Calculated properties

## NiSi2 [Fm-3m], randomly placed Ni atoms on Si sites, 12.1 per 100 lattice sites, or 18% of the Si sites
DFT-PBEsol results
Fermi-level DOS per atom: 0.40 states/(eV atom)